First-principles data

MgPb$_2$O$_3$, sheet, on the lattice of MgSn2O3
functional: DFT-LDA
CBM depth below vacuum: 2.4 eV